diarsenic triselenide (space group C2/m), Ti interstitial | r²SCAN+rVV10 (remark: the guest may have taken a host atom's site; this charge state isn't settled) | Bader charge on Ti for defect charge state q = +4: 1.73 e | Bader charge on Ti for defect charge state q = +3: 1.63 e | Bader charge on Ti for defect charge state q = +2: 1.62 e
InGaZnO₄ (amorphous), In atom (neighbours O at 2.08, 2.09, 2.17, 2.22, 2.25 and 2.29 Å; nearest metal Zn at 3.13 Å; 5.13 Å from the defect) at interstitial H (charge 0; as H on metal; nearest metals Zn at 1.7 Å, Zn at 1.7 Å, Ga at 3.1 Å, Ga at 3.2 Å and Zn at 3.4 Å) | LAK on r²SCAN geometries (remark: a learned potential made the glass; the structure isn't a minimum in HSE06; this form is never the stable one in HSE06) | s-orbital spin population in the atom's PAW sphere: -0.001 electrons | p-projected spin density integrated over the atomic PAW sphere: -0.001 electrons | n_d↑ − n_d↓ in the atom's PAW sphere: 0.001 electrons
an O vacancy holding one H in amorphous In-Zn oxide (In:Zn = 1:2), charge -1, with H bonded to Zn at 1.62 Å, Zn at 1.94 Å, and 2.39 Å from the nearest O | r2SCAN (remark: a learned potential made the glass; this method's wavenumbers just missed their lab check) | largest harmonic wavenumber of the hydrogen vibrations: 1608 cm^-1 | H Bader charge: -0.47 e
dissociation of PbH₄ into PbH₃ and H in the gas phase | B2GP-PLYP-D3(BJ)//ωB97X-D3(BJ) (remark: not checked against measurements) | BDE(0 K): 2.75 eV
SiH₃N(CH₃)₂* dissociation to N(CH₃)₂* + SiH₃* on Si-precovered NiSi(111) (Ni/Si termination, 2.6 Si adatoms nm⁻²), 1.16 nm² cell | optB88-vdW//rev-vdW-DF2 (remark: the same calculation in rev-vdW-DF2 missed its lab check on clean surfaces' barriers) | E_TS − E_IS, with the adsorbed reactant as initial state: 0.40 eV | apparent activation barrier, referenced to the gas-phase reactant: -0.54 eV | change in transition-state energy from the clean surface, with both energies relative to the gas: 0.74 eV
isolated system of one neutral niobium atom and one neutral platinum atom, lowest electronic state found, relative to the separate atoms | scalar-relativistic Hartree-Fock (remark: not checked against measurements; lacks spin-orbit coupling, which matters here) | E_int at R = 1.1 Å: 150.3 eV | E_int at R = 1.2 Å: 93.39 eV | E_int at R = 1.3 Å: 58.03 eV | E_int at R = 1.4 Å: 35.66 eV | E_int at R = 1.5 Å: 21.70 eV | E_int at R = 1.6 Å: 13.01 eV
C₂H₂ on clean Cu(111), coverage 1.14 per nm², intact | RPBE | shortest adsorbate–surface C–Cu distance: 2.05 Å
gaseous Ge(OH)2, name: dihydroxogermanium | PBE0-D3(BJ)//ωB97X-D3(BJ) (remark: not checked against measurements) | vertical ionisation energy (VIE): 10.13 eV | adiabatic ionization energy: 9.58 eV | EA_ad: 0.14 eV | vertical detachment energy of the anion: 0.59 eV
Cu₂HfIn (space group Fm3̄m), (001) top surface, current along [110], single crystal with fully diffuse surfaces | r²SCAN + a Boltzmann size-effect model (remark: not checked against measurements; its bulk resistivity comes from a calculation that missed its lab check) | electrical resistivity at T = 295 K for a square cross-section interconnect line with 5 nm width: 40.5 μΩ cm | electrical resistivity at T = 295 K for a square cross-section interconnect line with 10 nm width: 25.9 μΩ cm | electrical resistivity at T = 295 K for a square cross-section interconnect line with 20 nm width: 18.8 μΩ cm
AlH(CH₃)Cl* → AlHCl* + CH₃* on Al/Ir-terminated IrAl(110) | r²SCAN+rVV10//rev-vdW-DF2 (remark: the same calculation in rev-vdW-DF2 missed its lab check) | apparent activation barrier, referenced to the gas-phase reactant: -2.71 eV
monoclinic (P21/c) ZrO2 with Ge on 12.5% of the cation sites, stress-free, one quasi-random Zr28Ge4O64 cell | r²SCAN+rVV10 (remark: the monoclinic phase is strongly distorted) | tr(ε^S)/3 (static, relative): 20.6 | smallest principal static relative permittivity, strain-clamped: 16.6 | intermediate principal clamped static permittivity ε^S: 21.4 | largest principal low-frequency dielectric constant, clamped (fixed strain): 23.7
amorphous Hf2Si2O5N2, reaction Si-O + HF → Si-F + H-O of one molecule with one Si-O bond, at one 1.6 Å bond picked for a low transition state, with the attacked Si bonded to 3 O and 1 N, and the leaving O to 1 Si and 1 Hf at an angle of 137° to the bond | PBE0-D3(BJ) on r²SCAN+rVV10 geometries (remark: barely checked against measurements; a learned potential made the glass; other bonds change too; probably about 0.2 eV too low, to judge by coupled cluster on molecules; the search is unsure in glasses with a metal; the highest of 2 saddles; includes the molecule's move from another atom, where it may react more easily; the attacked bond doesn't fully break) | activation energy E_a from the lowest-energy pre-reaction state at the bond: 0.07 eV
a single W adatom on one layer of pseudomorphic Re on Ru(0001) | PBEsol (remark: the same calculation in r2SCAN+rVV10 missed its lab check on metal adatoms; the added element's arrangement is assumed) | energy change on adsorbing an isolated atom on the surface (negative if bound): -7.654 eV
perovskite SrSnO3, stress-free, space group Pnma | r²SCAN+rVV10 (remark: not checked against measurements) | effective coordination number of Sn: 6 | maximum deviation of tin from its ideal crystallographic position: 0.00 Å | maximum deviation of oxygen from its ideal crystallographic position: 0.40 Å
gas-phase reaction CoHI → Co + HI | CCSD(T)//PBE0-D3(BJ) (remark: not checked against measurements; spin-orbit coupling is treated only roughly) | ΔH_rxn at 298 K: 197.3 kJ/mol
Ge–H cleavage of Ge(GeH₃)₂F-H by OH⁻ (germanium cluster model, aqueous), 3 further explicit waters, etchant at 1 mol/L, associative path | PBE0-D3(BJ)/SMD//B3LYP-D4 (remark: this method missed its lab check; rough, as its top isn't a saddle; ωB97M-V's barriers for Ge and SiGe are far above those from measured etch rates) | Δ‡G at 25 °C (greatest increase from the reactants or any preceding local minimum): 93.5 kJ/mol | log10(k_Eyring/s⁻¹) per bond at 25 °C with 1 mol/L etchant: -3.6